{"formula": "OH on 1 ML fcc-site H preadsorbed on Co(0001)", "case": "undissociated, 1.19 molecules/nm²", "xc": "r2SCAN+rVV10", "remark": "at best metastable, as a reacted form is lower in r2SCAN+rVV10; a bond of the surface opens", "Bader charge on the adsorbate (net, positive for electron loss) [e]": -0.60, "Φ(with adsorbate) − Φ(without adsorbate) [eV]": -0.47, "magnitude of the net Hirshfeld spin moment on the adsorbate [μB]": 0.16}